DFT results

MACE-MPA-0 (machine-learned potential) gives Li2CdSiSeS2Te in P1, triclinic a ΔE_mix vs. Cm Li2CdSiSe3Te and Cm Li2CdSiS3Te of -2.161 meV/atom.